Computed values

Compound	Symmetry	System	Functional	Remark	Top optical phonon [cm⁻¹]
cubic AlAu2	No. 225	-	PBEsol	without LO-TO splitting	282
monoclinic ordered Zn0.5Cd0.5P2	No. 7	under +4.5% shear between [010] and [001]	r2SCAN	without LO-TO splitting	470
rhombohedral BiNa2CsBr6	No. 146	biaxially strained by +2.4% in the (0001) plane	r2SCAN	without LO-TO splitting	163
rhombohedral ordered In0.375Ga0.625P0.25As0.75	No. 160	biaxially strained by -0.8% in the (0001) plane	PBEsol	without LO-TO splitting	351
WPd3	P63/mmc	-	PBEsol	without LO-TO splitting	240
rhombohedral Si4GePt3	No. 146	-	MACE-MPA-0 (machine-learned potential)	without LO-TO splitting	318
rhombohedral GaYN2	No. 160	-	r2SCAN	without LO-TO splitting	704
NiCr2SnO6	R3	-	PBEsol	without LO-TO splitting	596
SbSBr	C2/m	at 2 GPa	LDA	without LO-TO splitting	310
K2RuClBr5	I4mm	-	r2SCAN	doubtful: it relaxed to a cell whose proportions differ from the given one's by over 8%; without LO-TO splitting	318
chalcopyrite copper aluminum ditelluride	-	biaxially strained by -1.6% in the (001) plane	PBEsol+D3	without LO-TO splitting	344
monoclinic ordered HgPbAs0.5PSb0.5	No. 5	lattice fixed to that of Cd2Pb2AsP2Sb	PBEsol	without LO-TO splitting	276
orthorhombic In4NAs3	No. 38	-	r2SCAN	without LO-TO splitting	438
rhombohedral Sb4Se3	No. 166	+2% strain applied along the [1-100] axis	MACE-MPA-0+D3(BJ) (machine-learned potential)	without LO-TO splitting	175
tetragonal Pb2Si	No. 119	-	HSE06	without LO-TO splitting	295
trigonal ordered ZrSSe0.5Te0.5	No. 156	-	r2SCAN+D3(BJ)	without LO-TO splitting	322
monoclinic ordered Cd0.25Zn0.75S0.5Se0.5	No. 6	-	Stillinger-Weber (force field)	without LO-TO splitting	440
rhombohedral aluminum monoxycarbide	No. 166	3 GPa	r2SCAN	without LO-TO splitting	804
cubic MgMn4Nb	No. 216	-	PBEsol	without LO-TO splitting	365
tetragonal Zn3CuBa	No. 107	-	PBEsol	without LO-TO splitting	166
orthorhombic ZnFeRuY2	No. 44	-	PBEsol	without LO-TO splitting	221
monoclinic Hg2Zn3CdS5Se	No. 8	biaxially strained by +3.6% in the (001) plane	HSE06	without LO-TO splitting	303
cubic SnMn3	No. 221	-	HSE06	not the ground state; without LO-TO splitting	191
Mg7CdO8	Pmmm	-	PBEsol	without LO-TO splitting	614
monoclinic ordered CsLiCdTe1.5Se0.5	No. 5	-	r2SCAN	without LO-TO splitting	303
trigonal ordered In1.5Al1.5NSb2	No. 156	-	r2SCAN	without LO-TO splitting	686
orthorhombic PdV5	No. 65	-0.75% strain applied along the [001] axis	SevenNet-l3i5 (machine-learned potential)	without LO-TO splitting	269
cubic ZnAgPd2	No. 225	-	HISS	without LO-TO splitting	195
3R-tantalum diselenide	-	under +4.5% shear between [1-100] and [11-20]	rev-vdW-DF2	without LO-TO splitting	246
orthorhombic ordered AlP0.25As0.75	No. 25	-	GFN1-xTB (tight binding)	without LO-TO splitting	404
trigonal Mg2BaN2	No. 164	-	PBEsol	without LO-TO splitting	477
tetragonal GaKTe2	No. 122	-	PET-OMat-S+D3(BJ) (machine-learned potential)	without LO-TO splitting	214